First-principles data

[MACE-MPA-0 (machine-learned potential)] Ta3Ni (P4/mmm): V/N = 16 Å3/atom